Cs2BiF6 (space group P-3m1), (10-10) slab, slab thickness = 11.2 Å by DFT-LDA => work function φ 5.40 eV
CdSnO2 (space group P21/m), (001) surface, 15.3 Å film by r2SCAN meta-GGA => ⟨dNN⟩ 2.134 Å, slab thickness d between the centres of the outermost atoms 13.10 Å, closest atom–atom distance 2.011 Å
GaBNP (space group Pmc21), neutral P vacancy, 32-atom cell, from the pure elements by r²SCAN+D3(BJ) (remark: doubtful: it includes the strain energy of another functional's geometry) => formation energy E_f 3.21 eV
Ga3AlN3P (space group P3m1) by r²SCAN+D4 => electronic density of states near the Fermi level (within about 0.4 eV) 0.044 states/eV per atom
B11 TiAg (space group P4/nmm), (101) surface, 10.8 Å film by GGA-PBEsol (remark: doubtful) => electronic density of states near the Fermi level (within about 0.2 eV) 0.835 states/eV per atom
Ni3TeO6-type Mn2FeWO6 by GGA-PBEsol => electronic density of states near the Fermi level (within about 0.4 eV) 0.395 states/eV per atom, spin polarization near EF -86.73 %, largest atomic spin magnetic moment 3.913 μ_B
Sc2Au3In (space group P-3m1), (10-10) slab, slab thickness = 12.3 Å by GGA-PBEsol => electronic density of states near the Fermi level (within about 0.2 eV) 0.565 states/eV per atom
Pb4S2SeTe (space group P-1), neutral Li in an interstitial position (Li_i), pure-element reservoirs, 32-atom supercell by rev-vdW-DF2 (remark: doubtful: it includes the strain energy of another functional's geometry) => formation energy E_f -0.29 eV
Na3InSb2 (space group P21/c), Ge replacing Sb (Ge_Sb) (site 3 of 4), site fraction 1/16 by HSE06 hybrid DFT (remark: doubtful) => computed widest DOS gap near the Fermi level EF 0.309 eV, total spin moment per cell 1 μ_B, largest atomic spin magnetic moment 0.324 μ_B
MoReS4 (space group C2/m) by rev-vdW-DF2 => atomic volume 18.4 A^3/atom
BaPbTiSnO6 (space group Pmmm) by r²SCAN+rVV10 => hole effective mass mh* harmonically averaged over directions 0.642 m_e
SrCaCo4Ga2B2 (space group C2) by SCAN+rVV10 (remark: doubtful: it includes the strain energy of another functional's geometry) => ΔE_mix vs. F222 SrCaCo4Ga4 and F222 SrCaCo4B4 104.8 meV atom⁻¹